At the LAK on r²SCAN geometries level, an In atom (neighbours O at 2.10, 2.16, 2.16, 2.16, 2.27 and 2.28 Å; nearest metal Ga at 3.26 Å; 5.2 Å from the defect) at an O vacancy (charge +1; the missing O was bonded to 1 In and 2 Ga; nearest metals Ga at 1.7 Å, In at 2.0 Å, Ga at 2.4 Å, Zn at 2.7 Å and Ga at 3.6 Å) in amorphous 1:2:1 indium-gallium-zinc oxide (remark: a learned potential made the glass; this form is never the stable one in HSE06) shows a local s spin magnetization inside the PAW sphere of 0.002 electrons, a p component of the local spin magnetization in the PAW sphere of 0.002 electrons and a net spin of d character in the atom's projector augmented-wave sphere of 0.001 electrons. At the r²SCAN+rVV10//rev-vdW-DF2 level, the reaction AlH(CH3)2* → AlH(CH3)* + CH3* on Al/Ni-terminated NiAl(110) (remark: this method puts whole depositions too far uphill) shows a ΔE$_{rxn}$ (species adsorbed separately) of 0.11 eV. At the PBEsol ΔSCF on r²SCAN+rVV10 geometries level, a C atom (in C2H5Zn; bonded to 2 H, C and Zn) of reacted ZnEt2 (split into C2H5Zn (on O) and C2H5 (on Al)) on amorphous Al2O3 with 7.2 OH per nm² (coverage 0.45 per nm²) (remark: not checked against measurements; one small patch, and a learned potential made the glass; the surface is metastable, as it has a lower form; other products may be lower) shows a core-level C 1s binding-energy shift (relative to C bonded to 2 H, C and Zn in gaseous ZnEt2) of -0.97 eV. According to unimolecular rate theory on ωB97M-V//PBE0-D3(BJ), gaseous ZnF2 (N$_2$ bath gas at 100 Pa, reactant at 10 Pa) (remark: this method missed its lab check on main-group rates) has a log k upper limit (base 10, k in s⁻¹) for total one-step unimolecular decomposition at 100 °C of -57.7, a log k upper limit (base 10, k in s⁻¹) for total one-step unimolecular decomposition at 200 °C of -43.2, a log k upper limit (base 10, k in s⁻¹) for total one-step unimolecular decomposition at 300 °C of -33.8 and a log k upper limit (base 10, k in s⁻¹) for total one-step unimolecular decomposition at 400 °C of -27.2.